Na1 O4 Pd3 (space group Pm-3n) was studied in r²SCAN, where its interband imaginary permittivity ε″ at 3 eV equals 9.3 and its interband imaginary permittivity ε″ at 5 eV equals 3.8. Within r²SCAN, Al1 Au3 La3 Mg2 (space group Amm2) is found to have an interband imaginary permittivity ε″ at 0.5 eV of 66, an interband imaginary permittivity ε″ at 0.75 eV of 46, an interband imaginary permittivity ε″ at 1 eV of 33, an interband imaginary permittivity ε″ at 1.25 eV of 30, an interband imaginary permittivity ε″ at 1.5 eV of 25 and an interband imaginary permittivity ε″ at 2 eV of 20. Ca1 Ni1 Sb1 (space group I4₁md) was studied in r²SCAN, where its interband imaginary permittivity ε″ at 0.5 eV equals 11, its interband imaginary permittivity ε″ at 0.75 eV equals 15, its interband imaginary permittivity ε″ at 1 eV equals 14, its interband imaginary permittivity ε″ at 1.25 eV equals 18, its interband imaginary permittivity ε″ at 1.5 eV equals 21 and its interband imaginary permittivity ε″ at 2 eV equals 8.0. Ag2 Ge1 Li1 (space group Fm-3m) was studied in r²SCAN, where its interband imaginary permittivity ε″ at 3 eV equals 13 and its interband imaginary permittivity ε″ at 5 eV equals 6.3. Mg4NiPt5 (space group P4/mmm) was studied in r²SCAN, where its interband imaginary permittivity ε″ at 0.5 eV equals 50, its interband imaginary permittivity ε″ at 0.75 eV equals 26, its interband imaginary permittivity ε″ at 1 eV equals 24, its interband imaginary permittivity ε″ at 1.25 eV equals 27, its interband imaginary permittivity ε″ at 1.5 eV equals 25 and its interband imaginary permittivity ε″ at 2 eV equals 18. Within r²SCAN, Ga4 Sc1 Zr1 (space group Immm) is found to have an interband imaginary permittivity ε″ at 3 eV of 21 and an interband imaginary permittivity ε″ at 5 eV of 14. HfZrCSe (space group P-6m2) was studied in r²SCAN, where its interband imaginary permittivity ε″ at 3 eV equals 7.7 and its interband imaginary permittivity ε″ at 5 eV equals 10. Within r²SCAN, Al5 Cu1 (space group P4/mmm) is found to have an interband imaginary permittivity ε″ at 3 eV of 10 and an interband imaginary permittivity ε″ at 5 eV of 2.5. F12 Na3 Zn4 (space group Im-3) was studied in r²SCAN, where its interband imaginary permittivity ε″ at 0.5 eV equals 2.2, its interband imaginary permittivity ε″ at 0.75 eV equals 0.49, its interband imaginary permittivity ε″ at 1 eV equals 0.19, its interband imaginary permittivity ε″ at 1.25 eV equals 0.27, its interband imaginary permittivity ε″ at 1.5 eV equals 0.29 and its interband imaginary permittivity ε″ at 2 eV equals 0.51. Al2 Ba1 Ni2 (space group P4/nmm) was studied in r²SCAN, where its interband imaginary permittivity ε″ at 3 eV equals 9.0 and its interband imaginary permittivity ε″ at 5 eV equals 4.3. Ca1 Mg3 Zn3 (space group P2₁/m) was studied in r²SCAN, where its interband imaginary permittivity ε″ at 0.5 eV equals 101, its interband imaginary permittivity ε″ at 0.75 eV equals 78, its interband imaginary permittivity ε″ at 1 eV equals 46, its interband imaginary permittivity ε″ at 1.25 eV equals 32, its interband imaginary permittivity ε″ at 1.5 eV equals 24 and its interband imaginary permittivity ε″ at 2 eV equals 20. Within r²SCAN, Mg4AlSn (space group P4/mmm) is found to have an interband imaginary permittivity ε″ at 3 eV of 19 and an interband imaginary permittivity ε″ at 5 eV of 2.9. Ca2 Cu7 Zn1 (space group P-4m2) was studied in r²SCAN, where its interband imaginary permittivity ε″ at 3 eV equals 6.4 and its interband imaginary permittivity ε″ at 5 eV equals 3.3. MgAu2Zn (space group P4/mmm) was studied in r²SCAN, where its interband imaginary permittivity ε″ at 3 eV equals 4.4 and its interband imaginary permittivity ε″ at 5 eV equals 3.1. ordered RhGe₀.₇₅Si₀.₂₅ (space group Pm) was studied in r²SCAN, where its interband imaginary permittivity ε″ at 0.5 eV equals 20, its interband imaginary permittivity ε″ at 0.75 eV equals 9.0, its interband imaginary permittivity ε″ at 1 eV equals 8.0, its interband imaginary permittivity ε″ at 1.25 eV equals 9.1, its interband imaginary permittivity ε″ at 1.5 eV equals 10 and its interband imaginary permittivity ε″ at 2 eV equals 18. Se2 Sn1 Y3 (space group Immm) was studied in r2SCAN+rVV10, where its interband imaginary permittivity ε″ at 3 eV equals 8.9 and its interband imaginary permittivity ε″ at 5 eV equals 6.8. Within r²SCAN, In2 Mg1 Y2 (space group P4/mbm) is found to have an interband imaginary permittivity ε″ at 0.5 eV of 44, an interband imaginary permittivity ε″ at 0.75 eV of 44, an interband imaginary permittivity ε″ at 1 eV of 26, an interband imaginary permittivity ε″ at 1.25 eV of 20, an interband imaginary permittivity ε″ at 1.5 eV of 16 and an interband imaginary permittivity ε″ at 2 eV of 13. Mo1 V3 W2 (space group Cmmm) was studied in r²SCAN, where its interband imaginary permittivity ε″ at 3 eV equals 19 and its interband imaginary permittivity ε″ at 5 eV equals 18. Ca4 Pd3 Si1 (space group Pmm2) was studied in r²SCAN, where its interband imaginary permittivity ε″ at 0.5 eV equals 44, its interband imaginary permittivity ε″ at 0.75 eV equals 38, its interband imaginary permittivity ε″ at 1 eV equals 25, its interband imaginary permittivity ε″ at 1.25 eV equals 21, its interband imaginary permittivity ε″ at 1.5 eV equals 18 and its interband imaginary permittivity ε″ at 2 eV equals 12. MgPdAu (space group Cm) was studied in r²SCAN, where its interband imaginary permittivity ε″ at 3 eV equals 9.1 and its interband imaginary permittivity ε″ at 5 eV equals 4.7. Ag1 La1 Sn1 (space group P6₃mc) was studied in r²SCAN, where its interband imaginary permittivity ε″ at 3 eV equals 10 and its interband imaginary permittivity ε″ at 5 eV equals 7.7. As2 Li2 Zr1 (space group P-3m1) was studied in r²SCAN, where its interband imaginary permittivity ε″ at 0.5 eV equals 0.12, its interband imaginary permittivity ε″ at 0.75 eV equals 4.6, its interband imaginary permittivity ε″ at 1 eV equals 11, its interband imaginary permittivity ε″ at 1.25 eV equals 14, its interband imaginary permittivity ε″ at 1.5 eV equals 20 and its interband imaginary permittivity ε″ at 2 eV equals 17. Ni1 Ti1 V1 (space group P4/nmm) was studied in r²SCAN, where its interband imaginary permittivity ε″ at 0.5 eV equals 76, its interband imaginary permittivity ε″ at 0.75 eV equals 64, its interband imaginary permittivity ε″ at 1 eV equals 38, its interband imaginary permittivity ε″ at 1.25 eV equals 31, its interband imaginary permittivity ε″ at 1.5 eV equals 27 and its interband imaginary permittivity ε″ at 2 eV equals 25. CaNiSn (space group C2/m) was studied in r²SCAN, where its interband imaginary permittivity ε″ at 0.5 eV equals 46, its interband imaginary permittivity ε″ at 0.75 eV equals 34, its interband imaginary permittivity ε″ at 1 eV equals 28, its interband imaginary permittivity ε″ at 1.25 eV equals 23, its interband imaginary permittivity ε″ at 1.5 eV equals 18 and its interband imaginary permittivity ε″ at 2 eV equals 12.